Simulation summary

Calculations on Ir₂ScLu (Fm3̄m) with phonons alone in r2SCAN, at 300 K yield a r2SCAN electron mean free path at 300 K of 72.6 nm.